| compound | functional | remark | vacuum work function [eV] |
|---|---|---|---|
| Cu(111) with Ga in a quarter of its top layer | RPBE | the added element's arrangement is assumed | 4.50 |